With r²SCAN, we obtain for Ti3N [R-3m] a net magnetic moment μ of 0.00 μB/atom. With r2SCAN+rVV10, we obtain for Sc2Ti5B8C3 [No. 164] a net magnetic moment μ of 0.00 μB/atom. Calculations on Mo2Ni3P [No. 166] with r²SCAN (remark: the magnetic order is undecided) yield a net magnetic moment μ of 0.24 μB/atom. With r²SCAN, we obtain for Ta3AlC2 [No. 194] a net magnetic moment μ of 0.00 μB/atom. With r²SCAN, we obtain for Y3MgNi2Rh3 [I4mm] (remark: the magnetic order is undecided) a net magnetic moment μ of 0.07 μB/atom. With r2SCAN+rVV10, we obtain for SO2 [Aea2] a net magnetic moment μ of 0.00 μB/atom. With r²SCAN, we obtain for α-Si3N4 a net magnetic moment μ of 0.00 μB/atom. With r²SCAN, we obtain for KLaO2 [No. 166] a net magnetic moment μ of 0.00 μB/atom. Calculations on PrIr4Ga [Pmma] with r²SCAN (remark: 4f moments left out) yield a net magnetic moment μ of 0.00 μB/atom. With r²SCAN, we obtain for V5CuB6 [No. 38] a net magnetic moment μ of 0.00 μB/atom. With r²SCAN, we obtain for La3Ti4O12 [No. 204] a net magnetic moment μ of 0.00 μB/atom. Calculations on TaCoSi [No. 62] with r²SCAN yield a net magnetic moment μ of 0.00 μB/atom. Calculations on Pu2C3-type Y2C3 with r²SCAN yield a net magnetic moment μ of 0.00 μB/atom. Calculations on Mn7Fe2Co3Ni6 [No. 123] with r²SCAN yield a net magnetic moment μ of 2.40 μB/atom. Calculations on BiScHf2O8 [No. 3] with r²SCAN yield a net magnetic moment μ of 0.00 μB/atom. Calculations on Hf2AlN MAX phase [No. 194] with r²SCAN yield a net magnetic moment μ of 0.00 μB/atom. Calculations on RhPtBe4 [F222] with r²SCAN yield a net magnetic moment μ of 0.00 μB/atom. Calculations on Ta3CoB5 [No. 189] with r²SCAN yield a net magnetic moment μ of 0.00 μB/atom. With r²SCAN, we obtain for ErSi [Cmcm] (remark: 4f moments left out) a net magnetic moment μ of 0.00 μB/atom. Calculations on Ta2Mn3Ge [P63/mmc] with r²SCAN yield a net magnetic moment μ of 0.00 μB/atom. Calculations on ScRh4Si2 [Pnma] with r²SCAN yield a net magnetic moment μ of 0.00 μB/atom. Calculations on Nb6SnC2P3 [No. 187] with r²SCAN yield a net magnetic moment μ of 0.00 μB/atom. With r²SCAN, we obtain for Ir4Zn2GaAl [P4/mmm] a net magnetic moment μ of 0.00 μB/atom. Calculations on SrCu2SiS4 [No. 152] with r²SCAN yield a net magnetic moment μ of 0.00 μB/atom. With r²SCAN, we obtain for CdIn3GeN5 [No. 4] a net magnetic moment μ of 0.00 μB/atom. Calculations on Sc3MgO [No. 156] with r²SCAN (remark: the magnetic order is undecided) yield a net magnetic moment μ of 0.00 μB/atom. With PBEsol, we obtain for β-Zn2V2O7 [No. 12] a net magnetic moment μ of 0.00 μB/atom. Calculations on Ti2PtBe2 [No. 127] with r²SCAN yield a net magnetic moment μ of 0.00 μB/atom. Calculations on PbHg3CdZn4Sn3O16 [No. 3] with r²SCAN yield a net magnetic moment μ of 0.00 μB/atom. Calculations on Ta3Re2CoSi3 [No. 189] with r²SCAN (remark: the magnetic order is undecided) yield a net magnetic moment μ of 0.00 μB/atom. With r²SCAN, we obtain for MnFe4CoRh2 [No. 129] (remark: the magnetic order is undecided) a net magnetic moment μ of 2.35 μB/atom. Calculations on TiRe [No. 221] with r²SCAN yield a net magnetic moment μ of 0.00 μB/atom.